Simulation summary

r2SCAN ΔSCF on r2SCAN+rVV10 geometries predicts that a Cl atom (bonded to Hf; Cl-Hf 2.35 Å) of intact adsorbed HfCl4 on bare diamond(100), with symmetric dimers (2×1) (coverage 0.99 per nm²) (remark: not checked against measurements; a lower magnetic state wasn't used) has a core-level Cl 2p3/2 binding-energy shift (relative to Cl bonded to Hf in gaseous HfCl4) of -1.95 eV, an initial-state part of the Cl 2p3/2 shift (relative to Cl bonded to Hf in gaseous HfCl4) of -0.69 eV and a final-state (screening) part of the Cl 2p3/2 shift (relative to Cl bonded to Hf in gaseous HfCl4) of -1.26 eV. DFT (r2SCAN) predicts that a Zn atom (neighbours O at 1.93, 1.98, 2.07 and 2.08 Å; nearest metal Zn at 2.81 Å) in amorphous gallium zinc oxide with an atomic Ga:Zn ratio of 1:2 (non-defective cell, melt-quench realization 6) (remark: not checked against measurements; a learned potential made the glass) has an initial-state Zn 1s binding-energy shift (relative to its element's mean in the defect-free film) of 0.51 eV.